Calculated properties

polar orthorhombic (Pca21) ZrO$_2$, (111) film with ε$_{xx}$ = ε$_{yy}$ = 0% in the film plane, monodomain, index 1 for the long axis, index 3 for the polarization direction relative to fluorite by r2SCAN (remark: not checked against measurements) -> elastic constant C11 357 GPa, elastic constant C22 388 GPa, elastic constant C33 380 GPa, elastic constant C23 126 GPa, elastic constant C13 103 GPa, elastic constant C12 137 GPa